{"formula": "tetragonal KSc(C2O4)2·4H2O", "sg": "I41/a", "xc": "r²SCAN", "net magnetization [μ_B/atom]": 0.00}
{"formula": "double perovskite Sr2AlSbO6", "xc": "r²SCAN", "formation enthalpy [eV atom⁻¹]": -2.79}
{"formula": "orthorhombic BiNb2S4", "sg": "Imm2", "xc": "r2SCAN+rVV10", "V/N [A^3/atom]": 21.1}
{"formula": "triclinic Bi5Ti2Ta15Nb2O54", "sg": "P1", "xc": "r2SCANh", "formation enthalpy [eV atom⁻¹]": -2.80}
{"formula": "tetragonal CaBe5N4", "sg": "I-4", "xc": "r²SCAN", "formation enthalpy [eV atom⁻¹]": -1.14}
{"formula": "trigonal Bi3Al3Mo2Se13", "sg": "P312", "xc": "HSE06+D3", "computed bandgap energy [eV]": 1.26}
{"formula": "orthorhombic HgSi6O12", "sg": "Cmc21", "xc": "r²SCAN", "optical dielectric constant calculated with r2SCAN": 2.41}
{"formula": "orthorhombic BaGa2Se3S", "sg": "Ama2", "case": "neutral V_Ga center", "xc": "r²SCAN", "M_tot(with vacancy) − M_tot(pristine) [μB]": 1}
{"formula": "rhombohedral YHf6N9", "sg": "R-3", "case": "(0001) facet", "xc": "PBEsol", "γ_surf [J/m²]": 1.01}
{"formula": "Y2Te3O12", "sg": "Pbcn", "case": "(100) surface", "xc": "r²SCAN", "ionization energy [eV]": 7.91}
{"formula": "YAu3Zn2", "sg": "Cmmm", "xc": "r²SCAN", "computed bandgap energy [eV]": 0.00}
{"formula": "rhombohedral Mg3Hf4Co4Cu3Sb7", "sg": "R3", "xc": "r²SCAN", "G [GPa]": 69, "elastic modulus (E) [GPa]": 171}
{"formula": "rhombohedral KLaTh2Te4", "sg": "R-3m", "case": "(01-15) facet", "xc": "r²SCAN", "γ_surf [J/m²]": 0.50}
{"formula": "trigonal Ga2ZrSe4", "sg": "P3m1", "xc": "HSEsol", "V/N [A^3/atom]": 25.5}
{"formula": "ZnTa2O6", "sg": "Pbcn", "xc": "HSE06", "computed smallest valence-to-conduction band separation at the same k-point [eV]": 5.57, "computed SOC-corrected band gap [eV]": 5.45, "expt.": "band gap = 4.36 eV"}
{"formula": "PdBi3", "sg": "Im-3", "case": "(110) surface", "xc": "r²SCAN", "γ_surf [J/m²]": 0.52}